At the r²SCAN level, SrAu9In2 in R-3m shows a permittivity at 633 nm (ε1) of -7.1 and a permittivity at 633 nm (ε2) of 11.
At the r²SCAN level, CaCuAg in P-6m2 shows a permittivity at 633 nm (ε1) of -8.5 and a permittivity at 633 nm (ε2) of 9.5.
At the r²SCAN level, Th2Rh5Ge2 in P4/mmm shows a permittivity at 633 nm (ε1) of 1.5 and a permittivity at 633 nm (ε2) of 27.
According to r²SCAN, BaRh6Bi4 in P-6m2 has a permittivity at 633 nm (ε1) of 1.1 and a permittivity at 633 nm (ε2) of 23.
At the r²SCAN level, CuSiP2 in I-42d shows a permittivity at 633 nm (ε1) of -0.40 and a permittivity at 633 nm (ε2) of 2.9.
At the r²SCAN level, Sr2ZrIrO6 in I4/m shows a permittivity at 633 nm (ε1) of 4.4 and a permittivity at 633 nm (ε2) of 0.05.
According to r2SCAN+rVV10, MnH2Se2 in C2/m has a permittivity at 633 nm (ε1) of 3.7 and a permittivity at 633 nm (ε2) of 8.1.
According to r²SCAN, Sc2Hf2Sn2N in I4/mmm has a permittivity at 633 nm (ε1) of 6.2 and a permittivity at 633 nm (ε2) of 16.
According to r²SCAN, ScZrFeCo in F-43m has a permittivity at 633 nm (ε1) of 0.23 and a permittivity at 633 nm (ε2) of 23.
According to r²SCAN, Ta6RhAu in Pm-3 has a permittivity at 633 nm (ε1) of -1.1 and a permittivity at 633 nm (ε2) of 35.
At the r²SCAN level, CuAu2Zn in I-4m2 shows a permittivity at 633 nm (ε1) of -14 and a permittivity at 633 nm (ε2) of 5.0.
According to r²SCAN, La3MgCo in Pm-3m has a permittivity at 633 nm (ε1) of -2.3 and a permittivity at 633 nm (ε2) of 15.